When In8C4S2TeSe (#44) is calculated with AM05, the calculated band gap is 0.00 eV. When Pb3Si3N8 (#174) (lattice fixed to that of Ge3Si3N8) is calculated with HSE06, the calculated band gap is 1.48 eV. When Cu5Ni (#65) is calculated with HSE06, the calculated band gap is 0.00 eV. We ran HSE06+D3(BJ) on PH3 (hydrogen phosphide) (#40) and found that its calculated band gap is 5.39 eV. We ran HSE12s on MnCuRbTe2 (#119) (uniaxially strained by +2.4% along [001]) and found that its calculated band gap is 2.00 eV. When fluorite-type Sn2Pt (#225) (sheared by +2.25% between the [110] and [001] axes) is calculated with rev-vdW-DF2, the calculated band gap is 0.00 eV. When C2As2F12N2Te4 (#14) is calculated with LDA, the calculated band gap is 1.54 eV. Experiment gives CdP2 (phase not stated) at ambient pressure a band gap of 1.93 eV (approximate). When alpha-cadmium diphosphide (P = 1 GPa) is calculated with PBEsol, the calculated band gap is 1.34 eV. We ran PBEsol on Al8GaInAs4P6 (#6) ((001) biaxial strain, ε = +0.75%) and found that its calculated band gap is 1.32 eV. When Hg2CdZn2Se2Te3 (#1) (P1 configuration, 59% heteroatomic pairs) is calculated with PBEsol+D3, the calculated band gap is 0.23 eV. When ZrNH (P4222) is calculated with OFR2, the calculated band gap is 0.34 eV. When Zn6Au8TiHf (#65) (uniaxially strained by +1.2% along [100]) is calculated with PBEsol, the calculated band gap is 0.00 eV. When SnGa4Zn3Sr2 (#115) is calculated with WC, the calculated band gap is 0.00 eV. When Ni4Au5Pd (#65) is calculated with r2SCAN+rVV10, the calculated band gap is 0.00 eV. Experiment gives BeSe (adamantine, F-43m) a band gap of 4.3 eV (300 K). When B8 beryllium selenide is calculated with r2SCAN, the calculated band gap is 0.76 eV. When Ni2TiLaGe2 (#164) (+3% biaxial (0001) strain at constant perpendicular cell length) is calculated with r2SCAN, the calculated band gap is 0.00 eV. We ran DD-r2SCANH on C17H10FN3O2 (#2) and found that its calculated band gap is 4.19 eV. We ran PBEsol0 on C8H10N14O4 (#2) ((001) biaxial strain, ε = -1%) and found that its calculated band gap is 3.82 eV. We ran PBEsol+DMFT on Cu3LaO4 (#223) (P = 8 GPa) and found that its calculated band gap is 0.00 eV. We ran HSE06 on Ru5W2 (#166) ((0001) biaxial strain, ε = +1.2%) and found that its calculated band gap is 0.00 eV. When InCs2F5 (#123) ((001) biaxial strain, ε = +0.75%) is calculated with HSE06, the calculated band gap is 7.02 eV. We ran r2SCANh on SbNO (#24) (uniaxially strained by -1.5% along [001]) and found that its calculated band gap is 2.39 eV. We ran DD-PBE0 on C26H18Se2 (#2) and found that its calculated band gap is 3.69 eV. When CdMgSrSi2 (#131) is calculated with LDA, the calculated band gap is 0.00 eV. When RuHf2Ge (#11) is calculated with HSE06, the calculated band gap is 0.00 eV. Measurements on unstrained TiO2 (brookite, Pbca) find a band gap of 3.0 eV. We ran PBEsol on brookite (titanium(IV) oxide) (sheared by +2.25% between the [010] and [001] axes) and found that its calculated band gap is 2.36 eV. We ran DD-RSH-CAM on Ga2Al2NP3 (Cm) (+2% biaxial strain in the (100) plane, other dimensions held) and found that its calculated band gap is 1.20 eV. When NiCo3 (#187) (P = 16 GPa) is calculated with AM05, the calculated band gap is 0.00 eV. We ran optB88-vdW on PdB (#63) and found that its calculated band gap is 0.00 eV. When InCu2Y2 (#127) (uniaxially strained by +0.8% along [110]) is calculated with r2SCAN, the calculated band gap is 0.00 eV. When GaAl3Fe12 (#44) (FM) is calculated with r2SCAN, the calculated band gap is 0.00 eV. We ran PBEsol+DMFT on Mn3PtNi2 (Pmma) and found that its calculated band gap is 0.00 eV.